Computed values

Formula, System, Theory, Result
rock-salt AlN co-doped with 33.3 at.% Mg and 16.7 at.% Ta (cation basis), "fully relaxed, single Al24Mg16Ta8N48 SQS", r²SCAN+rVV10, effective coordination number of Al 5.6; mean bond length of Al 2.053 Å; effective coordination number of Ta 5.6; mean bond length of Ta 2.069 Å; effective coordination number of Mg 5.8; mean bond length of Mg 2.156 Å
antipolar Pbca polymorph of ZrO2 co-substituted with aluminum (3.12% of metal sites) and gadolinium (3.12% of metal sites) and compensated by oxygen vacancies (1.56% of oxygen sites), "fully relaxed, single Zr30AlGdO63 SQS", r²SCAN+rVV10, effective coordination number of Al 4.9; mean bond length of Al 1.903 Å; effective coordination number of Zr 6.7; mean bond length of Zr 2.145 Å; effective coordination number of Gd 6.9; mean bond length of Gd 2.306 Å
ZB AlN containing 16.7% lanthanum (cation basis), "fully relaxed, single Al40La8N48 SQS", r²SCAN+rVV10, effective coordination number of Al 3.9; mean bond length of Al 1.914 Å; effective coordination number of La 4.0; mean bond length of La 2.337 Å; effective coordination number of N 3.5; mean bond length of N 1.922 Å
Zn-V co-doped wurtzite AlN with 25% Zn and 12.5% V on the cation sites, "fully relaxed, single Al30Zn12V6N48 SQS", r²SCAN+rVV10, effective coordination number of Al 3.9; mean bond length of Al 1.887 Å; effective coordination number of V 3.9; mean bond length of V 1.823 Å; effective coordination number of Zn 3.8; mean bond length of Zn 2.002 Å
wurtzite AlN with In on 8.33% of the cation sites, "(0001) film at -3% biaxial strain, one quasi-random Al44In4N48 cell", r²SCAN+rVV10, effective coordination number of Al 4.0; mean bond length of Al 1.866 Å; effective coordination number of In 4.0; mean bond length of In 2.077 Å; effective coordination number of N 3.9; mean bond length of N 1.874 Å
layered hexagonal (held flat) AlN with Sc on 12.5% of the cation sites, "stress-free, one quasi-random Al42Sc6N48 cell", r²SCAN+rVV10, effective coordination number of Al 4.7; mean bond length of Al 1.958 Å; effective coordination number of Sc 4.9; mean bond length of Sc 2.089 Å; effective coordination number of N 4.7; mean bond length of N 1.970 Å
zinc blende AlN with Zn on 12.5% of the cation sites and compensating vacancies on 4.17% of the N sites, "stress-free, one quasi-random Al42Zn6N46 cell", r²SCAN+rVV10, effective coordination number of Al 3.9; mean bond length of Al 1.884 Å; effective coordination number of Zn 3.3; mean bond length of Zn 1.970 Å; effective coordination number of N 3.9; mean bond length of N 1.892 Å
P21/c monoclinic ZrO2 with 3.12% Al and 3.12% Ga cation-site substitution and 1.56% compensating O-site vacancies, "fully relaxed, single Zr30AlGaO63 SQS", r²SCAN+rVV10, effective coordination number of Al 5.6; mean bond length of Al 1.952 Å; effective coordination number of Zr 6.5; mean bond length of Zr 2.133 Å; effective coordination number of Ga 4.6; mean bond length of Ga 1.955 Å
wurtzite Al0.75Sc0.25N in which Si replaces 8.33% of the cations and C replaces 8.33% of the anions, "fully relaxed, single Al32Sc12Si4C4N44 SQS", r²SCAN+rVV10, effective coordination number of Al 4.0; mean bond length of Al 1.909 Å; effective coordination number of Si 4.0; mean bond length of Si 1.819 Å; effective coordination number of Sc 4.0; mean bond length of Sc 2.079 Å
"antipolar orthorhombic (Pbca) HfO2 with Al on 12.5% of the cation sites and compensating vacancies on 3.12% of the O sites, with the dopants filling adjacent cation planes in turn, normal to the polar phase's c axis", "Hf28Al4O62 supercell, zero stress", r²SCAN+rVV10, effective coordination number of Al 5.2; mean bond length of Al 1.918 Å; effective coordination number of Hf 6.7; mean bond length of Hf 2.125 Å; effective coordination number of O 3.3; mean bond length of O 2.093 Å
rock-salt AlN co-doped with 12.5 at.% Zn and 12.5 at.% Zr (cation basis), "fully relaxed, single Al36Zn6Zr6N48 SQS", r²SCAN+rVV10, effective coordination number of Al 5.8; mean bond length of Al 2.046 Å; effective coordination number of Zr 5.8; mean bond length of Zr 2.156 Å; effective coordination number of Zn 5.7; mean bond length of Zn 2.154 Å
zinc blende AlN co-doped with 4.17% Ca and 4.17% Hf on the cation sites, "fully relaxed, single Al44Ca2Hf2N48 SQS", r²SCAN+rVV10, effective coordination number of Al 4.0; mean bond length of Al 1.898 Å; effective coordination number of Hf 4.0; mean bond length of Hf 2.032 Å; effective coordination number of Ca 4.0; mean bond length of Ca 2.214 Å
zinc blende AlN co-doped with 8.33% Zn and 8.33% Zr on the cation sites, "fully relaxed, single Al40Zn4Zr4N48 SQS", r²SCAN+rVV10, effective coordination number of Al 4.0; mean bond length of Al 1.896 Å; effective coordination number of Zr 4.0; mean bond length of Zr 2.049 Å; effective coordination number of Zn 4.0; mean bond length of Zn 2.034 Å
"Al0.75Sc0.25N in the layered hexagonal phase constrained flat, with anion-site O at 12.5% and compensating cation vacancies at 4.17% of cation sites", "fully relaxed, single Al34Sc12N42O6 SQS", r²SCAN+rVV10, effective coordination number of Al 4.6; mean bond length of Al 1.951 Å; effective coordination number of Sc 4.9; mean bond length of Sc 2.098 Å; effective coordination number of N 4.5; mean bond length of N 1.985 Å
"wurtzite Al0.75Sc0.25N doped with O (6.25% of anion sites), charge-compensated by cation vacancies (2.08% of cation sites)", "(0001) film, equibiaxial strain +3%, one SQS realization, cell contents Al35Sc12N45O3", r²SCAN+rVV10, effective coordination number of Al 4.0; mean bond length of Al 1.917 Å; effective coordination number of Sc 4.2; mean bond length of Sc 2.105 Å; effective coordination number of N 3.8; mean bond length of N 1.953 Å
"wurtzite AlN with B on 16.7% of the cation sites, with the dopants confined to every second basal plane", "stress-free, Al40B8N48 cell", r²SCAN+rVV10, effective coordination number of Al 4.0; mean bond length of Al 1.878 Å; effective coordination number of B 3.5; mean bond length of B 1.595 Å; effective coordination number of N 3.4; mean bond length of N 1.790 Å